A Si atom (in CH3Cl2Si; bonded to C and 2 Cl, and to O of the surface) of reacted SiMeCl3 (split into CH3Cl2Si (on Hf and O) and Cl (on Hf)) on hydroxylated monoclinic HfO$_{2}$(-111) surface (2.3 terminal OH/nm², 2.3 bridging OH/nm²) (coverage 0.76 per nm²) was studied in r2SCAN+rVV10 (remark: other products may be lower), where its Si–C bond length equals 1.83 Å, its Si-Cl bond length (min) equals 2.08 Å, its largest bonded Si–Cl distance equals 2.11 Å, its d(Si–O_surf) equals 1.58 Å and its z coordinate relative to the highest non-hydrogen atom of the slab without adsorbate equals 1.4 Å.